Task: estimate the r2SCAN+rVV10 result for the TaC(100)-supported Mn_6 cluster (bare support) (unreacted with the surface) (remark: this method missed its lab check).
Answer: E(heaped or upright) − E(flat-lying) 0.32 eV

Q: What does DFT (PBEsol) give for the RuAl(110)-supported Al_4 cluster (bare support) (unreacted with the surface) (remark: the same calculation in r2SCAN+rVV10 missed its lab check; a larger cell may hold a lower, longer shape)?
A: The E(heaped or upright) − E(flat-lying) is 1.28 eV.

Task: estimate the DFT (PBEsol) result for a 6-atom In cluster on bare rutile TiO2(110) (unreacted with the surface) (remark: the same calculation in r2SCAN+rVV10 missed its lab check; a larger cell may hold a lower, longer shape; depends on the slab's thickness; the flat form isn't level).
Answer: E(heaped or upright) − E(flat-lying) -0.04 eV

Q: What does RPBE give for the Sn_4 cluster on the bare CoSi2(111) surface, Si-Co-Si trilayer termination (unreacted with the surface) (remark: the same calculation in r2SCAN+rVV10 missed its lab check)?
A: The E(heaped or upright) − E(flat-lying) is 0.64 eV.

Task: estimate the HSE06+D3(BJ)//r2SCAN+rVV10 result for Ta_6/ML-MoSe2 (ML = monolayer) (unreacted with the surface) (remark: the same calculation in r2SCAN+rVV10 missed its lab check; rests on an intact structure that is metastable against reacting with the surface; the flat form isn't level).
Answer: E(heaped or upright) − E(flat-lying) -3.49 eV

Task: estimate the DFT (PBEsol) result for Sb5 supported on 4H-SiC(0001) with one H bonded to every surface Si atom (unreacted with the surface) (remark: the same calculation in r2SCAN+rVV10 missed its lab check).
Answer: E(heaped or upright) − E(flat-lying) -1.08 eV

Task: estimate the r2SCAN+rVV10 result for the NiAl(110)-supported Pd_5 cluster (bare support) (unreacted with the surface) (remark: this method missed its lab check).
Answer: E(heaped or upright) − E(flat-lying) 1.25 eV

Task: estimate the DFT (PBEsol) result for Co_5/ML-MoTe2 (ML = monolayer) (unreacted with the surface) (remark: the same calculation in r2SCAN+rVV10 missed its lab check; an atom lies within the surface; rests on an intact structure that is metastable against reacting with the surface; the flat form isn't level).
Answer: E(heaped or upright) − E(flat-lying) -1.00 eV

Task: estimate the r2SCAN+rVV10 result for a 5-atom Sn cluster on monolayer h-BN (unreacted with the surface) (remark: this method missed its lab check).
Answer: E(heaped or upright) − E(flat-lying) -0.79 eV

Task: estimate the r2SCAN+rVV10 result for the TiC(100)-supported Pt_2 cluster (bare support) (unreacted with the surface) (remark: this method missed its lab check).
Answer: E(heaped or upright) − E(flat-lying) 2.48 eV

Q: What does DFT (PBEsol) give for a 4-atom Zn cluster on α-cristobalite SiO2(101) at 4.9 F nm⁻² (unreacted with the surface) (remark: the same calculation in r2SCAN+rVV10 missed its lab check; the flat form may be barely stable, or a saddle; the flat form isn't level)?
A: The E(heaped or upright) − E(flat-lying) is -0.71 eV.

Task: estimate the HSE06+D3(BJ)//r2SCAN+rVV10 result for a 4-atom Mg cluster on the hydroxylated m-HfO2 (-111) surface, with terminal and bridging OH coverages of 2.3 and 2.3 nm⁻² (unreacted with the surface) (remark: the same calculation in r2SCAN+rVV10 missed its lab check; may include a change of the surface itself).
Answer: E(heaped or upright) − E(flat-lying) 0.32 eV